BaAs<sub>2</sub>Nb<sub>2</sub>O<sub>9</sub> (space group I4/mmm) was studied in DD-RSH-CAM, where its calculated E<sub>g</sub> equals 2.78 eV.